We ran HSE06 defect energies in mass action on 4H-SiC:Al ([Al] = 10^20.1 cm⁻³, growth temperature 2200 °C, anion share 1) and found that its log10 of the holes per cm³ is 19.06, its log10 of the solubility per cm³ is 20.30 and its supersaturation is -0.189 eV.

When SnSe, doped with 10^19.05 cm⁻³ K, grown at 350 °C with anion share 1 is calculated with VASP (PBEsol with hybrid band edges), the log10 of the holes per cm³ is 19.05, the acceptor level is 0.00335 eV, the log10 of the compensating charge per cm³ is 13.29 and the supersaturation is 0.0865 eV.

When GaSe grown at 750 °C and anion share 1 with Cd and O doping concentrations of 10^16.6 and 10^16 cm⁻³ is calculated with our DFT code (r2SCAN), the log10 of the holes per cm³ is 16.44, the log10 of the compensating charge per cm³ is 12.68, the log10 of the solubility per cm³ is 17.48 and the supersaturation is -0.255 eV.

We ran our DFT code (r2SCAN) on gallium-doped germanium grown at 900 °C with a dopant concentration of 10^19.85 cm⁻³ and found that its log10 of the holes per cm³ is 19.85, its acceptor level is 0.00847 eV and its supersaturation is -0.778 eV.

We ran VASP (PBEsol with hybrid band edges) on P-doped ZnTe (10^18.5 cm⁻³) grown at 1000 °C with an anion share of 0 and found that its log10 of the holes per cm³ is 18.34, its log10 of the compensating charge per cm³ is 17.19, its log10 of the solubility per cm³ is 19.54 and its supersaturation is -0.505 eV.